Simulation summary

crystal & symmetry & case & theory & remark & conduction-band effective mass [m0] \\
\hline
Cu2GaBTe3Se & P1, triclinic & - & DFT-r2SCAN & - & 0.23 \\
Sc2PbSnO6 & R3, rhombohedral & - & optB88-vdW & - & 0.83 \\
Ca2LaTaO6 & P21/c & - & DFT-PBEsol & - & 1.18 \\
AgInGa4TeS3Se4 & Cm & - & r2SCAN+D4 & - & 0.18 \\
B2NP & P-4m2, tetragonal & +2.4% equibiaxial strain in (001) & GFN1-xTB (tight binding) & - & 0.82 \\
Mg4STe3 & Amm2 & - & r2SCAN+D3(BJ) & - & 0.28 \\
Sc2Te2Se & Cc, monoclinic & - & DFT-r2SCAN & doubtful & 0.92 \\
Li2Sc2STe3 & C2 & - & optB88-vdW & - & 1.19 \\
Sn2Cd3SSe4 & Imm2, orthorhombic & - & DFT-PBEsol & - & 0.33 \\
LiCa2NSe & P4/mmm, tetragonal & - & DFT-PBEsol & - & 0.31 \\
CsRbMg2Bi2 & P4mm, tetragonal & - & DFT (LDA) & - & 0.07 \\
Y2Si2CN6 & Immm, orthorhombic & - & DFT-PBEsol & - & 0.80 \\